| Compound | Space group | System | Theory | Remark | Result | experiment |
|---|---|---|---|---|---|---|
| indium(II) sulfide | P6₃/mmc | - | GW (G0W0 from PBE) | - | theoretical band gap 1.48 eV | InS (β, orthorhombic, Pnnm): band gap 2.07 eV (indirect) |
| Sb3AsS3 | R3m | on the lattice of Tl3AsS3 | DFT-PBEsol | - | hole mass (harmonic mean over directions) 0.523 m_e | - |
| HfTi2VO8 | Pm | +2.4% uniaxial strain along [100] | DFT (r2SCAN) | - | largest spin moment on one atom 0.786 μB; energy relative to the unstrained cell 2.982 meV/atom; uniaxial stress, positive in tension 3.789 GPa | - |
| BaCaMn2Bi4 | P4mm | +2% biaxial strain in the (100) plane, other dimensions held | SevenNet-l3i5 (machine-learned potential) | not the ground state | energy relative to the unstrained cell 4.938 meV/atom; mean in-plane stress, positive in tension 1.254 GPa | - |
| Be₃ZnS₂Se₂ | P3m1 | - | mBJ | - | mean electron effective mass 0.51 electron masses | - |
| Na₂Sb₄O₁₁ | R3̄c | (101̄0) biaxial strain, ε = +2% | DFT (r2SCAN) | doubtful | theoretical band gap 1.41 eV | - |
| NaScSn2O6 | C2/m | - | MACE-MPA-0 (machine-learned potential) | - | volume 14.7 Å³ per atom | - |
| In₃PAsSb | P3m1 | - | PET-OMat-S (machine-learned potential) | - | formation energy -0.15 eV per atom | - |
| BeZnSeTe | P3m1 | - | DFT-PBEsol | - | hole mass (harmonic mean over directions) 0.289 m_e; shear modulus (Hill average) 31.05 GPa; Young's modulus (Hill average) 79.39 GPa; elastic constant C11 98.32 GPa; elastic constant C12 39.98 GPa | - |
| rock-salt vanadium(IV) carbide | Fm3̄m | - | DFT (LDA) | - | formation energy -0.54 eV per atom | formation enthalpy -100.9 kJ/mol, or -0.5229 eV/atom (NaCl type) |
| GaAl5N6 | Pm | - | PET-OMAD-S (machine-learned potential) | - | elastic Debye temperature 821.7 K | - |
| Co | Fm-3m | - | DFT (LDA) | - | bulk modulus 267 GPa | bulk modulus 187 GPa (fcc) |
| CsGaS2-mC16 | C2/c | +0.5% uniaxial strain along [010] | DFT-PBE | - | longest distance from S to its first shell of neighbours 2.326 Å; mean transverse strain -0.130 % | - |
| LiAlSn₂O₆ | R3 | - | MACE-MPA-0 (machine-learned potential) | - | bulk modulus 143 GPa | - |
| Cd₂MnO₄ | Fmmm | pressurized to 7.5 GPa | DFT (LDA) | - | largest spin moment on one atom 2.552 μB | - |
| HfTiNbN₃ | I4mm | - | r²SCAN+SOC | - | density of states within about 0.2 eV of the Fermi level 0.360 states/eV per atom | - |